[r2SCAN] LaMgPd6 (P4/mmm): reflectance at 450 nm = 52 %, reflectance at 550 nm = 47 %, reflectance at 633 nm = 48 %, reflectance at 650 nm = 49 %
[r2SCAN] wurtz-stannite Cu2MnSiS4: conduction-band effective mass = 3.60 m_0
[r2SCAN] Nb3Ir2Pd (No. 123): elastic modulus c11 = 425 GPa, elastic modulus c12 = 132 GPa, elastic modulus c13 = 166 GPa, elastic modulus c33 = 416 GPa, elastic modulus c44 = 123 GPa, elastic modulus c66 = 39.1 GPa
[r2SCAN] Y2Pd4InSn3 (No. 115): indium 5p occupation number per atom = 2.2, E_F-referenced center of mass of the occupied In 5p partial DOS = -3.21 eV, tin 5s occupation number per atom = 1.3, E_F-referenced center of mass of the occupied Sn 5s partial DOS = -7.95 eV, tin 5p occupation number per atom = 2.9, E_F-referenced center of mass of the occupied Sn 5p partial DOS = -3.05 eV